Calculated properties

MgYPd2 [P4/mmm] was studied in r²SCAN, where its formation energy equals -0.80 eV per atom.

tetragonal CaZn₄O₅ [I4/mmm] was studied in r2SCAN+D3(BJ) (remark: doubtful: it includes the strain energy of another functional's geometry), where its formation energy equals -1.85 eV per atom.

tetragonal BaLa₂Ga₃ [P4/mmm] was studied in r2SCAN+SOC, where its formation energy equals -0.53 eV per atom.

Within HSE06, cubic VNi [Pm3̄m] (remark: doubtful) is found to have a formation energy of -0.21 eV per atom.

Within OFR2, orthorhombic TaNbCN [Pmma] is found to have a formation energy of -0.98 eV per atom.

Within r2SCAN+SOC, cubic Zr₆PtCu [Pm3̄] is found to have a formation energy of -0.30 eV per atom.

cubic ordered Na₁.₇₅Li₀.₂₅Te [P4̄3m] was studied in PBEsol, where its formation energy equals -0.90 eV per atom.

rhombohedral InLaTe₂ [R3m] was studied in LAK (remark: doubtful: it includes the strain energy of another functional's geometry), where its formation energy equals -1.20 eV per atom.

Within LDA, orthorhombic ordered Mg₀.₅Cd₀.₅Se [Pmc2₁] (remark: doubtful: it includes the strain energy of another functional's geometry) is found to have a formation energy of -0.88 eV per atom.

orthorhombic VW₂MoSi₈ [Cmmm] was studied in r²SCAN, where its formation energy equals -0.38 eV per atom.

Within PBEsol, tetragonal LaSc₂Zn [P4/mmm] is found to have a formation energy of -0.14 eV per atom.

Within PBEsol, monoclinic CaLaZnTaO₆ [Cm] is found to have a formation energy of -2.88 eV per atom.

orthorhombic Na₂HgBr₂Cl₂ [Cmmm] was studied in BEEF-vdW, where its formation energy equals -1.34 eV per atom.

rhombohedral CB₄Cl₆O [R3m] was studied in r2SCAN+D3(BJ)-ATM, where its formation energy equals -0.83 eV per atom.

Within r2SCAN+rVV10, ZrWIr6 [P4/mmm] is found to have a formation energy of -0.61 eV per atom.

Within MS2, tetragonal AgScTe₂ [P4̄m2] (remark: doubtful: it includes the strain energy of another functional's geometry) is found to have a formation energy of -0.64 eV per atom.

Within HSE06, orthorhombic AuCuAl [Ama2] is found to have a formation energy of -0.32 eV per atom.

orthorhombic Ba₂SrNa [Pmmm] was studied in r²SCAN, where its formation energy equals 0.05 eV per atom.

orthorhombic CsRbLi₂I₄ [Imm2] was studied in r²SCAN, where its formation energy equals -1.69 eV per atom.

Within OFR2, trigonal Cd₂Zn₄Se₃Te₃ [P3m1] is found to have a formation energy of -0.56 eV per atom.

tetragonal Rh₅PtAu₂Zn₄ [I4/mmm] was studied in r2SCAN+SOC, where its formation energy equals -0.23 eV per atom.

Within WC, BeAl2Se4 [I-4] (remark: doubtful: it includes the strain energy of another functional's geometry) is found to have a formation energy of -0.83 eV per atom.

Within SevenNet-l3i5 (machine-learned potential), rhombohedral ordered Sn₀.₂Ge₀.₄Si₀.₄ [R3m] is found to have a formation energy of 0.10 eV per atom.

Within PBEsol, trigonal TlGa₃Al₂P₆ [P3m1] is found to have a formation energy of -0.33 eV per atom.